Computed values

In experiments on Ar (solid, Fm-3m) at ambient pressure, the band gap is 14.17 eV (exciton absorption spectrum). Calculations on fcc Ar (Fm-3m) (at a pressure of 1.5 GPa) with DSH yield a theoretical minimum direct band gap of 14.37 eV.

Calculations on Al<sub>2</sub>CF<sub>2</sub> (R-3m) with TASK yield a theoretical minimum direct band gap of 3.162 eV.

With HSE06+D3, we obtain for C<sub>4</sub>Cl<sub>3</sub>CoO<sub>4</sub>Si (R3) (at a pressure of 3 GPa) a theoretical minimum direct band gap of 5.313 eV.

With HSE06, we obtain for ordered Zn<sub>2</sub>SnTe<sub>1.5</sub>Se<sub>1.5</sub> (C2/m) a theoretical minimum direct band gap of 0.776 eV.